DFT results

Q: What does PBEsol give for CuGa2PS2 in I-4m2?
A: The atomic volume is 18.9 Å3/atom.

Q: What does r2SCAN give for a V_C^0 center (site 1 of 3) in Ti3Nb2Al2C3 in R3m (periodic cell with 40 atoms)?
A: The average displacement of first-nearest-neighbor atoms away from the defect site is 0.069 angstrom and the displacement d_max of the most displaced host atom is 0.072 angstrom.

Q: What does WC give for Pd8SnPb3 in Pm (remark: doubtful: it includes the strain energy of another functional's geometry)?
A: The formation energy per atom is -0.28 eV atom⁻¹.

Task: estimate the r2SCAN result for B substituting for N (next to 6 Nb) in ZrNb3N4 in P-6m2 (1 in 16).
Answer: unit cell dimension a 3.036 angstrom, c-axis lattice parameter 11.07 angstrom, average nearest-neighbor distance at the 6-coordinate dopant site 2.231 angstrom and ΔV/V (per-atom volumes) 0.855 %

Q: What does optPBE-vdW give for AgZn2AlSe4 in Fmm2?
A: The atomic volume is 24.8 Å3/atom.

Task: estimate the HSE06 result for a (010)-oriented surface of BeZnTe2 in Pmc21 (21.4 Å slab).
Answer: calculated band gap 2.55 eV

Task: estimate the SOGGA11 result for ordered Mg0.5Cd0.5S0.5Te0.5 in P3m1.
Answer: calculated largest gap near E_F 1.369 eV and calculated energy of the lowest unoccupied state relative to the highest occupied state 1.369 eV

Task: estimate the LDA result for a Ge_i^0 center in BaMg4Ge2Si in P4/mmm (32-site supercell, all Δμ = 0 relative to the elemental phases) (remark: doubtful: it includes the strain energy of another functional's geometry).
Answer: energy of formation 0.72 eV

Task: estimate the PBEsol result for a thin (110)-oriented layer of Cr3Pd2 (thickness of about 8 Å, with substitution of the outermost Cr by Fe) (remark: doubtful).
Answer: mean nearest-neighbor separation 2.432 angstrom, vertical distance between the top and bottom atoms 5.840 angstrom and substituent–host nearest-neighbor distance in the film 2.389 angstrom

Task: estimate the HSE06 result for a (100)-oriented surface of CaMnF6 in C2/m (7.8 Å slab).
Answer: electron affinity (EA) 5.55 eV

Task: estimate the HISS result for U2N3 in P-3m1.
Answer: largest single-site spin moment (m_max) 1.322 Bohr magnetons

Task: estimate the WC result for a (110)-oriented surface of Pd4AuCu in P4/mmm (11.7 Å slab).
Answer: N(E) within ~0.2 eV of E_F 1.375 states/eV per atom